According to r2SCAN, NiCo2Ti3Si3 (space group Cm) has a lattice constant a of 13.15 Å, a lattice constant b of 3.811 Å, a lattice constant c of 5.698 Å, a density of 5.199 g/cm³, a mean distance to the nearest neighbour of 2.360 Å and a β of the conventional cell of 115.2 °.
According to r2SCAN, PbPdY2 (space group P21/m) (constrained to the Y2PdGe lattice) has a density of states within about 0.2 eV of the Fermi level of 0.289 states/eV per atom.
At the PBEsol level, Co2MoW2Si4 (space group P3m1) shows a volume of 14.6 Å³/atom.
At the PBEsol level, Cr2V5Ti (space group I4/mmm) shows a bulk modulus of 200 GPa.